First-principles data

ScHf3N4 [Pm-3m]
functional: r2SCAN meta-GGA
√⟨v_F²⟩: 10.65 10⁵ m/s
plasma frequency for light polarized along a: 8.02 eV
unscreened plasma frequency along b: 8.02 eV
ω<sub>p</sub>,c: 8.02 eV

AlHf<sub>2</sub>Ta [Cmcm, no. 63]
functional: r2SCAN meta-GGA
bulk modulus: 133 GPa

CsLaS<sub>2</sub>SeTl<sub>2</sub> [P2<sub>1</sub>/m, no. 11]
functional: r2SCAN+rVV10
bulk modulus: 21 GPa

Hf<sub>2</sub>N<sub>6</sub>NbTi<sub>3</sub> [C2/m, no. 12]
functional: anisotropic Eliashberg theory in PBEsol
T<sub>c</sub> (aniso. Eliashberg): 15.1 K

Li<sub>3</sub>NO<sub>3</sub>U [Immm, no. 71]
functional: r2SCAN meta-GGA
net spin moment: 0.00 μB/atom

GdO<sub>6</sub>RbTi<sub>2</sub> [Cmc2<sub>1</sub>, no. 36]
functional: HSE06 hybrid DFT
calculated lowest direct bandgap: 4.33 eV
calculated E<sub>gap</sub> with SO coupling: 4.12 eV

InO<sub>3</sub>Sc [R3c, no. 161]
functional: r2SCANh
calculated lowest direct bandgap: 4.38 eV
D<sub>calc</sub>: 5.69 g/cm3
E<sub>hull</sub> (compound itself excluded from the hull): 46 meV per atom

CaC7 [Cmmm], spin-orbit: if heavy
functional: r2SCAN meta-GGA
logarithmic average phonon frequency ω<sub>log</sub> in r2SCAN, including any spin-orbit correction: 26.8 meV
defect-free London length λ<sub>L</sub> calculated with r2SCAN, including the spin-orbit correction if any: 52 nm
clean-limit coherence length (r2SCAN, with any SOC correction): 27 nm
relative width of the superconducting gap distribution on the Fermi surface in r2SCAN, with any spin-orbit coupling correction: 67 %
electron–phonon coupling constant times mean square phonon energy (r2SCAN, including any spin–orbit correction): 5128 meV²
clean-limit depairing current density: 141 MA/cm²

Mg<sub>3</sub>N<sub>7</sub>Zr<sub>4</sub> [R3, no. 146]
functional: r2SCAN meta-GGA
bulk modulus: 210 GPa

Be<sub>2</sub>C<sub>2</sub>Ti [P-3m1, no. 164]
functional: optB86b-vdW
calculated bandgap energy: 0.00 eV

Sr3Ag8TiNb3O13 [C2], (11-1) surface
functional: r2SCAN+rVV10
surface energy γ: 1.24 J m-2

Al<sub>4</sub>CaCoGa<sub>2</sub> [P4/mmm, no. 123]
functional: r2SCAN meta-GGA
volume per atom: 17.5 A^3/atom